Calculated properties

clean Ru(0001), reaction CoCp(CO)2 → Co(C5H5)(CO)* + CO* (CoCp(CO)2 = dicarbonyl(cyclopentadienyl)cobalt) at a full inhibitor layer of acetylacetone (enol) (bound by Hacac → C5H7O2* + ½ H2; 2.5 per nm²), 1.57 nm² surface unit cell | r2SCAN+rVV10 (remark: the inhibitors move aside, over an unknown barrier) | Co–C distance between the reacting atoms in the transition state 2.50 angstrom | Co–Ru distance between the reacting atoms in the transition state 2.56 angstrom | C–Ru distance between the reacting atoms in the transition state 2.20 angstrom